DFT results

A ruthenium substitutional on zirconium (RuZr) in monoclinic ZrO2 (P2_1/c) (charge 0, spin 1, about C1 symmetry, nucleus: O with 1 Ru at 1.89 Å and 2 Zr at 2.11 to 2.21 Å, 1.89 Å from the atom with the most spin) was studied in r2SCAN on HSE06 geometries, where its ¹⁷O quadrupolar coupling constant CQ equals -3.71 MHz and its ∫(ρ↑ − ρ↓) dV over the atom's Voronoi cell equals 0.179 electrons.
A vanadium substitutional on hafnium in monoclinic HfO2 (P2_1/c) (charge -2, spin 3/2, about C1 symmetry, nucleus: O with 2 Hf at 1.96 to 2.06 Å and 1 V at 2.04 Å, 2.04 Å from the atom with the most spin) was studied in r2SCAN on HSE06 geometries, where its ¹⁷O quadrupolar coupling constant CQ equals 0.36 MHz and its ∫(ρ↑ − ρ↓) dV over the atom's Voronoi cell equals 0.041 electrons.